Computed values

Pt4Ni4Ga [I4/mmm] was studied in PET-OMat-S (machine-learned potential), where its bulk modulus equals 208 GPa. a Heusler ErPd2Sn(110) slab (thickness t = 7.1 Å) was studied in SevenNet-l3i5 (machine-learned potential), where its surface energy equals 0.81 J/m2. Within r²SCAN, v_Pd^{0} (site 3 of 4) in Nb2PtPd9 [P4/mmm] (24-atom cell, chemical potentials of the pure elements) is found to have a formation energy of 2.03 eV. V_Sc^{0} (14-fold site) in Sc3CoCu2 [Cmmm] (simulation box of 24 atoms) was studied in PBEsol, where its density of states within about 0.4 eV of the Fermi level equals 0.786 states/eV per atom, its net spin moment of the cell equals 0.000 μB and its largest spin moment on one atom equals 0.000 μB. Within PBEsol, ordered Ta0.25Nb0.75Co2Al [Pm-3m] is found to have a density of states within about 0.4 eV of the Fermi level of 0.530 states/eV per atom, a spin polarisation near the Fermi level of 9.43 %, a largest spin moment on one atom of 0.992 μB, a magnetocrystalline anisotropy (positive for an easy axis) of 0.000 meV/atom, a magnetocrystalline anisotropy per volume (positive for an easy axis) of 0.000 MJ/m³ and an orbital moment of the most magnetic element of 0.038 μB. Within HISS, v_Zr^{0} in Zr4Ni7Ge6 [Im-3m] (simulation box of 34 atoms) is found to have a density of states within about 0.4 eV of the Fermi level of 0.492 states/eV per atom. The (010) surface of Ga4BNP4 [Cm] (5.4 Å film) was studied in MACE-MPA-0 (machine-learned potential), where its surface energy equals 0.60 J/m2. a BaAuAl2Ge(100) slab [I4mm] (thickness t = 8.9 Å) was studied in HSE06, where its work function equals 3.48 eV. The (001) surface of LuVO4 [P2/c] (10.1 Å film) was studied in MACE-MPA-0 (machine-learned potential), where its surface energy equals 0.58 J/m2. V_Nb^{0} (site 2 of 2) in α-NbO2 (supercell size: 48 atoms, chemical potential limit: Nb-rich) was studied in PBEsol (remark: doubtful: the cell isn't fully relaxed), where its formation energy equals 2.71 eV. Within SOGGA, Ca4PdIn [C2/c] (remark: doubtful: it includes the strain energy of another functional's geometry) is found to have a formation energy of -0.39 eV/atom. Within r²SCAN, MgYAg2 [P4/mmm] is found to have an elastic constant C33 of 104.1 GPa, an elastic constant C44 of 30.98 GPa, a Poisson's ratio (Hill average) of 0.321, a longitudinal speed of sound in a polycrystal of 4.001 km/s, a transverse speed of sound in a polycrystal of 2.053 km/s and an elastic Debye temperature of 247.8 K.